compound & case & functional & remark & Bader net atomic charge of the reacting W at the saddle point [e] & Bader net atomic charge of the reacting C at the saddle point [e] & Bader net atomic charge of the reacting H at the saddle point [e] \\
\hline
clean (110) surface of tungsten & reaction Mo(PhEt)2 → C16H19Mo* + H* (by C-H scission; Mo(PhEt)2 = bis(ethylbenzene)molybdenum) at a full inhibitor layer of acetylacetone (enol) (bound by Hacac → C5H7O2* + ½ H2; 2.7 per nm²), 1.48 nm² of surface per supercell & r2SCAN+rVV10 & an unconfirmed saddle & 0.31 & -0.21 & -0.21 \\